Simulation summary

compound; space group; system; functional; remark; result
LiCu4Cd6Ga5S16; P2; -; DFT-r2SCAN; -; E_form -0.75 eV/atom
CsYO2 (cesium yttrium oxide); P63/mmc; -; DFT-HSE06; -; E_form -2.70 eV/atom
Rb2Rh4SiAs3; P4mm; -; DFT-r2SCAN; -; calculated E_gap 0.00 eV
Cu4TiS4; I-42m; -; DFT-HSE06; -; net spin moment 0.00 μ_B/atom
YTiSi (yttrium titanium silicide); P4/nmm; -; DFT-PBEsol; -; E_form -0.71 eV/atom
Mg15Se11Te4; P-3m1; -; DFT-r2SCAN; -; net spin moment 0.00 μ_B/atom
intermetallic W8Fe2Al; I4/mmm; -; DFT-r2SCAN; -; net spin moment 0.00 μ_B/atom
Cu2CdGe3S8; P1; (101) surface; DFT-r2SCAN; may be polar; surface energy per unit area 0.39 J/m2